| formula | space group | theory | electronic band gap (r2SCAN meta-GGA, SOC included) [eV] |
|---|---|---|---|
| Pb6ZrO8 | P21/c | r²SCAN with spin-orbit coupling | 2.18 |